| Compound | Symmetry | Case | lab value | Theory | Result |
|---|---|---|---|---|---|
| CeTi<sub>2</sub>O<sub>6</sub> | C2/c | - | - | r²SCAN | density 5.20 g/cm³; energy above competing phases 40 meV/atom; cohesive energy 6.79 eV/atom |
| RbCr3O8 | C2/m | - | - | r2SCAN+rVV10 | density 3.41 g/cm³; energy above competing phases -19 meV/atom; cohesive energy 4.99 eV/atom |
| Sr<sub>3</sub>AgZr<sub>4</sub>(AsO<sub>4</sub>)<sub>8</sub> | P1 | - | - | r2SCANh | density 4.32 g/cm³; energy above competing phases 38 meV/atom |
| RhCu4 | R-3m | - | - | r²SCAN | density 9.82 g/cm³; energy above competing phases 28 meV/atom; cohesive energy 4.18 eV/atom; states at Fermi level 0.49 per eV per atom |
| defect chalcopyrite zinc indium selenide | - | - | density = 5.44 g/cm³ (defect chalcopyrite) | r2SCAN+rVV10 | density 5.40 g/cm³; energy above competing phases -20 meV/atom; cohesive energy 3.26 eV/atom |
| MgCdZn<sub>2</sub>S<sub>4</sub> | I-42m | - | - | r²SCAN | density 3.80 g/cm³; energy above competing phases 23 meV/atom; cohesive energy 3.27 eV/atom |
| Sr<sub>2</sub>MoO<sub>5</sub> | P1 | - | - | r2SCAN+U | density 4.44 g/cm³; energy above competing phases 70 meV/atom |
| Li2Si2O5 | Ccc2 | no spin | Li2Si2O5 (orthorhombic, Ccc2): density = 2.454 g/cm³ | r²SCAN | density 2.46 g/cm³; cohesive energy 5.80 eV/atom |
| GaCrTeO<sub>6</sub> | P4<sub>2</sub>nm | - | - | r2SCAN+rVV10 | density 6.18 g/cm³; energy above competing phases 1 meV/atom; cohesive energy 4.78 eV/atom |
| BaAg2PbS3 | P21/c | - | - | r2SCAN+rVV10 | density 6.20 g/cm³; energy above competing phases 66 meV/atom; cohesive energy 3.87 eV/atom |
| C1 La1 N2 O4 Si1 Y1 | P21/c, monoclinic | - | - | r²SCAN | density 4.71 g/cm³; energy above competing phases 29 meV/atom; cohesive energy 6.71 eV/atom |
| HfAl4C4 | P-3m1 | - | - | revTPSS | density 5.29 g/cm³; states at Fermi level 0.14 per eV per atom |
| Y<sub>2</sub>CH<sub>2</sub> | P-3m1 | - | - | r2SCAN+rVV10 | density 4.59 g/cm³; energy above competing phases -8 meV/atom; cohesive energy 4.91 eV/atom; states at Fermi level 0.06 per eV per atom |
| LuRhIn | Pnma | - | - | r²SCAN | density 10.73 g/cm³; energy above competing phases 7 meV/atom; cohesive energy 4.87 eV/atom; states at Fermi level 0.44 per eV per atom |
| DyCoSi<sub>2</sub> | Cmcm | - | - | r²SCAN | density 7.21 g/cm³; energy above competing phases -5 meV/atom; states at Fermi level 0.44 per eV per atom |
| CuCdIn | Fmmm | - | - | r²SCAN | density 8.55 g/cm³; energy above competing phases 47 meV/atom; cohesive energy 2.45 eV/atom; states at Fermi level 0.28 per eV per atom |